Crystal & Space group & Theory & Remark & ΔH$_f$ [eV per atom] & experimental value \\
\hline
trigonal Cu$_8$Ru$_3$Ni & P$\bar{3}$m1 & r²SCAN & - & 0.15 & - \\
cubic BiK$_2$Rb & Fm$\bar{3}$m & r2SCAN+D3(BJ) & - & -0.54 & - \\
monoclinic ordered Si$_{0.5}$Ge$_{0.5}$O$_2$ & Cm & r2SCAN+D3(BJ)-ATM & - & -2.37 & - \\
Sn2WMoS8 & P3m1 & LDA & doubtful: it includes the strain energy of another functional's geometry & -0.53 & - \\
rhombohedral Al$_3$PdCa$_2$ & R$\bar{3}$m & GGA-PBEsol & - & -0.54 & - \\
tetragonal Al$_7$Ba$_2$Si & P$\bar{4}$m2 & r2SCAN+SOC & - & -0.26 & - \\
tetragonal KN$_3$ & P4/mmm & GGA-PBEsol & - & -0.22 & KN3 (I4/mcm): formation enthalpy = -0.33 kcal/mol \\
ZrRu3C & Pm-3m & MACE-MPA-0 (machine-learned potential) & - & -0.31 & - \\
monoclinic BiMgSe$_2$Br & C2/m & GGA-PBEsol & - & -0.92 & - \\
rhombohedral GaYN$_2$ & R3m & GGA-PBEsol & - & -0.89 & - \\
tetragonal Au$_2$Cs$_3$Br & P4/mmm & MACE-MPA-0 (machine-learned potential) & - & -0.85 & - \\
monoclinic TaLaPbSrO$_6$ & Cm & GGA-PBEsol & - & -2.75 & - \\